DFT results

## orthorhombic ZnSiN₂, N(1s) photoemission peak, reference: TiN, in space group 225
r2SCAN results
electron binding energy with the valence band edge E_v taken as zero: 395.58 eV
BE shift: -1.59 eV
initial-state BE shift: -2.96 eV
final-state screening contribution to the chemical shift: 1.37 eV

## alpha-cristobalite SiO₂, Si(2p3/2) photoemission peak
HSE06 results
electron binding energy with the valence band edge E_v taken as zero: 99.10 eV

## chalcopyrite CuBSe₂, Cu(2p3/2) photoemission peak
HSE06 results
electron binding energy with the valence band edge E_v taken as zero: 930.02 eV

## WSc₆O₁₂ (R-3, rhombohedral), Sc(2p3/2) photoemission peak
HSE06 results
electron binding energy with the valence band edge E_v taken as zero: 397.76 eV

## HfZrO4 (P21), Zr 3d core level, reference: zirconium, in space group 194
r2SCAN results
electron binding energy with the valence band edge E_v taken as zero: 179.74 eV
BE shift: 0.94 eV
initial-state BE shift: -1.17 eV
final-state screening contribution to the chemical shift: 2.11 eV

## Zn₄Te₃Se (P-43m, cubic), Te(3d5/2) photoemission peak
HSE06 results
electron binding energy with the valence band edge E_v taken as zero: 569.04 eV

## cubic ZrO₂, O(1s) photoemission peak
HSE06 results
electron binding energy with the valence band edge E_v taken as zero: 526.66 eV

## CuPt-ordered GaAlAs2 (R3m), Ga 2p3/2 core level
HSE06 results
electron binding energy with the valence band edge E_v taken as zero: 1113.58 eV

## GeAsSe (Pnna, orthorhombic), As(3d5/2) photoemission peak
HSE06 results
electron binding energy with the valence band edge E_v taken as zero: 39.90 eV

## antifluorite Mg₂Ge, Mg(2p) photoemission peak, reference: magnesium, in space group 194
r2SCAN results
electron binding energy with the valence band edge E_v taken as zero: 50.08 eV
BE shift: 0.58 eV
initial-state BE shift: -0.02 eV
final-state screening contribution to the chemical shift: 0.60 eV

## CrAsO4 (Pnma), O 1s core level
r2SCAN+U results
electron binding energy with the valence band edge E_v taken as zero: 529.60 eV

## ZnCd₇Te₈ (F-43m, cubic), Te(3d) photoemission peak, reference: NiTe2, in space group 164
r2SCAN results
electron binding energy with the valence band edge E_v taken as zero: 572.06 eV
BE shift: -0.56 eV
initial-state BE shift: -1.48 eV
final-state screening contribution to the chemical shift: 0.92 eV

## 2H-AlAgO₂, O(1s) photoemission peak, reference: IrO2, in space group 136
r2SCAN results
electron binding energy with the valence band edge E_v taken as zero: 529.26 eV
BE shift: -0.74 eV
initial-state BE shift: -2.51 eV
final-state screening contribution to the chemical shift: 1.77 eV

## beta-GaSe (P63/mmc), Se 3d5/2 core level
HSE06 results
electron binding energy with the valence band edge E_v taken as zero: 53.49 eV

## CaO₂ (I4/mmm, tetragonal), Ca(2p3/2) photoemission peak
HSE06 results
electron binding energy with the valence band edge E_v taken as zero: 344.06 eV

## BaNb2O6 (C2221), Ba 3d core level, reference: barium, in space group 229
r2SCAN results
electron binding energy with the valence band edge E_v taken as zero: 778.01 eV
BE shift: -2.49 eV
initial-state BE shift: -4.43 eV
final-state screening contribution to the chemical shift: 1.94 eV